First-principles data

When the gas-phase dissociative ionization e⁻ + BMe2Et → BMeEt + CH3⁺ + 2 e⁻ is calculated with CCSD(T)//ωB97X-D3(BJ) (remark: not checked against measurements), the thermochemical threshold energy at 0 K is 14.20 eV.
When Me-amd* + CH3CH2OH* → HMe-amd* + CH3CH2O* on the Ir(111) surface (HMe-amd: N,N'-dimethylacetamidine, Me-amd: N,N'-dimethylacetamidinate) is calculated with harmonic transition-state theory on r2SCAN+rVV10//rev-vdW-DF2 (remark: the same calculation in rev-vdW-DF2 missed its lab check on barriers), the log10 of the forward rate constant in s⁻¹ (200 °C, per site at unit coverages) is 8.9, the log10 of the forward rate constant in s⁻¹ (300 °C, per site at unit coverages) is 9.4, the log10 of the forward rate constant in s⁻¹ (400 °C, per site at unit coverages) is 9.6 and the log10 of the backward rate constant in s⁻¹ (300 °C, per site at unit coverages) is 13.0.
We ran r2SCAN on HSE06 geometries on the point defect Zn_{Si} in Si2N2O (Cmc2_1) (charge +1, spin 3/2, about C1 symmetry, nucleus: Si with 1 O at 1.61 Å and 3 N at 1.70 to 1.74 Å, 1.74 Å from the atom with the most spin, mean of 3 alike) (remark: not fully relaxed) and found that its net spin on the atom (in its Voronoi cell) is -0.005 electrons.
We ran PBEsol on rescaled r2SCAN geometries on a free-standing 0.54 nm thick (111) film of RhSi (P213) (8 atomic layers, unlike faces with the top one Rh-terminated and cut 0.81 Å above the next Si layer, 300 K, current along [1-21]) (remark: not checked against measurements) and found that its ballistic conductance per width (Fermi level shifted by -0.2 eV) is 1.88 G₀/nm, its ballistic conductance per width (Fermi level shifted by -0.1 eV) is 2.40 G₀/nm, its ballistic conductance per width (Fermi level shifted by +0.1 eV) is 2.25 G₀/nm and its ballistic conductance per width (Fermi level shifted by +0.2 eV) is 1.87 G₀/nm.
When the reaction [C2H3O2]* + MoO2Br2 → Br* + [C2H3O2]MoO2Br at a full inhibitor layer of acetic acid (bound by AcOH + NH2* → C2H3O2* + NH3; 4.3 per nm²), less one molecule per cell, on amorphous Si3N4 with 4.3×10¹⁴ cm⁻² NH2 and 4.3×10¹⁴ cm⁻² NH (supercell area of 1.16 nm²) is calculated with optB88-vdW//r2SCAN+rVV10 (remark: not checked against measurements; its edge-sharing tetrahedra may be unusually reactive; one patch of a glass that a learned potential made; the slab has a lower form), the reaction energy (from the separated reactants to the separated products) is 0.46 eV.
We ran r2SCAN on Hf2CuSi4 (Cmcm) (DFT-r2SCAN optimised structure, c0 < a0 < b0) and found that its ballistic conductance per area (across the (001) plane) is 0.364 ×10¹⁵ S/m², its ballistic conductance per area (across the (100) plane) is 0.417 ×10¹⁵ S/m², its ballistic conductance per area (across the (010) plane) is 0.176 ×10¹⁵ S/m², its ballistic conductance per area (across the (110) plane) is 0.416 ×10¹⁵ S/m², its ballistic conductance per area (across the (101) plane) is 0.353 ×10¹⁵ S/m² and its ballistic conductance per area (across the (011) plane) is 0.364 ×10¹⁵ S/m².
When the gas-phase dissociative electron attachment e⁻ + InMe(vinyl) → In(vinyl) + CH3⁻ is calculated with B2GP-PLYP-D3(BJ)//ωB97X-D3(BJ) (remark: not checked against measurements), the thermochemical threshold energy at 0 K is 1.01 eV.
When the Ru(CO)4⁺ + Cl + 2e⁻ channel in electron ionization of gaseous RuCl(CO)4 is calculated with PBE0-D3(BJ)//ωB97X-D3(BJ) (remark: not checked against measurements), the thermochemical threshold energy at 0 K is 10.31 eV.